According to HSE06@PBE, the LiF (110) surface (21.3 Å thick layer) has a calculated E_g (direct) of 8.062 eV. In the lab, bulk LiF (Fm-3m) shows a band gap of 13.7 eV (single crystal, optical absorption).